Simulation summary

tetragonal InRuSc (space group I4mm, No. 107), (110) face, 9.5 Å thick by HSE06 (remark: doubtful) → workfunction 4.11 eV
PdAg2 (space group I4/mmm), (001) surface, 17.8 Å film by SCAN+rVV10 (remark: doubtful) → workfunction 4.50 eV
Nb2Cu, (001) film, about 9 Å thick by HISS → workfunction 3.43 eV
Ba6NiAu (space group P-31c), (10-10) surface, 13.3 Å film by GGA-PBEsol → workfunction 2.45 eV